NaLiBr2 (Pmc2_1) | r²SCAN | largest longitudinal piezoelectric stress coefficient 0.38 C/m² | hydrostatic piezoelectric coefficient 2.8 pC/N | largest coupling of a longitudinal thickness vibration 14.9 % | largest coupling of a shear thickness vibration 35.2 % | largest transverse coefficient e31,f of a clamped film 0.50 C/m² | largest harvesting figure e31,f²/ε 5.4 GPa
Rb2NaAs (P63/mmc) | r2SCAN+rVV10 | formation energy -0.48 eV per atom
Ba2CaNiPd (C2/m) | r²SCAN | density 4.79 g/cm³ | energy above competing phases 102 meV/atom | cohesive energy 3.21 eV/atom | states at Fermi level 0.60 per eV per atom
Ni2Sc2Se3 (Imm2) | r²SCAN | formation energy -1.19 eV per atom